First-principles data

Ti5S8 (C2/m) was studied in r²SCAN, where its average Bader volume per Ti atom equals 9.1 Å^3 and its average Bader volume per S atom equals 23.8 Å^3.
ScHf2Al2 (P4/mbm) was studied in r²SCAN, where its shear modulus G equals 72.0 GPa, its elastic modulus (E) equals 176 GPa, its transverse contraction ratio equals 0.23, its mass per unit volume equals 7.53 g/cm³, its bulk modulus B equals 107 GPa and its Ranganathan–Ostoja-Starzewski anisotropy index equals 0.75.
Within r²SCAN, ZrRh3Al2 (P4/mmm) is found to have an unscreened Drude ħω_p of 5.14 eV, a lowest principal unscreened plasma frequency of 4.90 eV, a lowest bulk plasmon energy of 15.35 eV, a −ε1/ε2 at 633 nm of 0.02, a solar absorptance of an opaque sample of 44 % and a luminous transmittance of a 10 nm thick film of 25 %.
Within r²SCAN, Pd2BiAs (P21/c) is found to have a cell volume per atom of 19.8 Å³/atom.
Ba2RhAs (P21/m) was studied in HSE, where its calculated band gap Eg equals 0.10 eV.
MnRh4Ir (Cmmm) was studied in r²SCAN, where its absolute value of the spin moment μS at the Mn site (SOC included) equals 3.55 μ_B, its absolute value of the spin moment μS at the Ir site (SOC included) equals 0.17 μ_B and its net spin moment with SOC equals 2.13 μB per formula unit.
Within r²SCAN, Ca2MgIn6 (P-3m1) is found to have an interband imaginary permittivity ε″ at 3 eV of 11 and an interband imaginary permittivity ε″ at 5 eV of 3.7.
Within r²SCAN, Ba2CuGa5 (Cmcm) is found to have an interband imaginary permittivity ε″ at 3 eV of 16 and an interband imaginary permittivity ε″ at 5 eV of 5.5.
Gd9Bi5O5 (P4/n) was studied in r²SCAN, where its calculated band gap Eg equals 0.00 eV.
CaPt2Ga2 (I4/mmm) was studied in r²SCAN, where its real part ε1 of the complex permittivity for 633 nm light equals -7.4 and its imaginary dielectric function ε2(633 nm) equals 15.
LaGa3 (P63/mmc) was studied in r²SCAN, where its magnitude of e²qQ/h at the Ga site equals 5.74 MHz and its highest Ga NQR frequency equals 3.02 MHz.
Au8Sb (I4/mmm) was studied in r²SCAN, where its average Bader volume per Au atom equals 18.3 Å^3 and its average Bader volume per Sb atom equals 18.8 Å^3.
Within r²SCAN, GaCr5Se8 (F-43m) is found to have a DOS-weighted average of E − EF over occupied Se 4p states of -3.48 eV.
Ca2Ag4InSn3 (P-4m2) was studied in r²SCAN, where its DOS at EF equals 0.42 per eV per atom.
Within r2SCAN+rVV10, KBiHgSe3 (P21/m) is found to have an electric field gradient Vzz at K of -0.33 ×10²¹ V/m², an asymmetry parameter of the electric field gradient at K of 0.78, a magnitude of e²qQ/h at the K site of 0.480 MHz, a highest K NQR frequency of 0.263 MHz, an electric field gradient Vzz at Bi of -16.9 ×10²¹ V/m² and an asymmetry parameter of the electric field gradient at Bi of 0.03.
Ag6AuBi (P-6m2) was studied in r²SCAN, where its Bader partial charge averaged over Ag sites equals 0.04 e, its Bader partial charge averaged over Au sites equals -0.41 e and its Bader partial charge averaged over Bi sites equals 0.15 e.
Pd5GaSi (P4/mmm) was studied in r²SCAN, where its cell volume per atom equals 14.9 Å³/atom.
Mo2Ni5Pt2 (C2/m) was studied in r²SCAN, where its interband imaginary permittivity ε″ at 0.5 eV equals 120, its interband imaginary permittivity ε″ at 0.75 eV equals 81, its interband imaginary permittivity ε″ at 1 eV equals 55, its interband imaginary permittivity ε″ at 1.25 eV equals 54, its interband imaginary permittivity ε″ at 1.5 eV equals 50 and its interband imaginary permittivity ε″ at 2 eV equals 46.
Within r²SCAN, Sn2Nb2O7 pyrochlore is found to have an elastic constant C11 of 250 GPa, an elastic constant C12 of 104 GPa and an elastic constant C44 of 95.5 GPa.
Y5Re2O12 (C2/m) was studied in r²SCAN, where its average Bader volume per Y atom equals 12.5 Å^3, its average Bader volume per Re atom equals 10.2 Å^3 and its average Bader volume per O atom equals 13.8 Å^3.
CaCrSi2O6 (C2/c) was studied in HSE, where its calculated minimum direct band gap equals 3.09 eV.
C10H12Br8MnN6 (P-1) was studied in r2SCAN+rVV10, where its enthalpy of formation equals -0.24 eV per atom.
AgPuO(PO4) (C2/c) was studied in r2SCAN shifted to the HSE06 gap, where its calculated offset of the absorption onset above the band gap equals 0.43 eV, its photon energy hν at the 10 per micron onset of direct absorption equals 3.22 eV, its optical absorption coefficient for vertical transitions at a wavelength of 589 nm equals 0.00 per μm and its ideal PCE at 0.5 μm absorber thickness (direct transitions only) equals 3.1 %.
TlInPaCl6 (P-31c) was studied in r2SCAN+rVV10, where its average Bader volume per Tl atom equals 33.3 Å^3, its average Bader volume per In atom equals 32.5 Å^3, its average Bader volume per Pa atom equals 19.7 Å^3 and its average Bader volume per Cl atom equals 34.9 Å^3.
PdAg5Au2 (Cm) was studied in r²SCAN, where its shear modulus G equals 34.0 GPa, its elastic modulus (E) equals 93.4 GPa, its transverse contraction ratio equals 0.37, its mass per unit volume equals 12.7 g/cm³, its bulk modulus B equals 123 GPa and its Ranganathan–Ostoja-Starzewski anisotropy index equals 0.36.
Eu2H3Cl (P-3m1) was studied in HSE, where its calculated minimum direct band gap equals 1.62 eV.
Within r²SCAN, YMgNiZn (F-43m) is found to have a C_abs/V of a small sphere in water (400–700 nm) of 26 μm²/μm³ and a C_abs/V of a small sphere in water (700–1350 nm) of 6.3 μm²/μm³.
Ni2PtSn4 (R-3m) was studied in r²SCAN (remark: metallic, and in good metals electrons carry most of the heat), where its B/G equals 2.23, its longitudinal acoustic velocity equals 4.36 km s⁻¹, its vt equals 2.31 km s⁻¹, its mean sound velocity vm equals 2.58 km s⁻¹, its Debye temperature θD equals 288 K and its κph,min equals 0.70 W/m·K.
Within r²SCAN, PdPtGe2 (Pmc21) is found to have a DOS at EF of 0.26 per eV per atom.
YMnIr (Imma) was studied in r²SCAN, where its elastic constant C44 equals 70.1 GPa, its elastic constant C55 equals 64.6 GPa and its elastic constant C66 equals 44.3 GPa.
Within r2SCAN+U, Sr2CoGaO5 (Cmc21) is found to have a shear modulus G of 53.2 GPa, an elastic modulus (E) of 137 GPa, a transverse contraction ratio of 0.29, a mass per unit volume of 5.45 g/cm³, a bulk modulus B of 105 GPa and a Ranganathan–Ostoja-Starzewski anisotropy index of 0.64.
Ti3RuIr2 (P4/mmm) was studied in r²SCAN, where its orbital-resolved DOS at EF for Ti 3d (eV⁻¹ per Ti atom) equals 0.83, its orbital-resolved DOS at EF for Ru 4d (eV⁻¹ per Ru atom) equals 0.21 and its orbital-resolved DOS at EF for Ir 5d (eV⁻¹ per Ir atom) equals 0.42.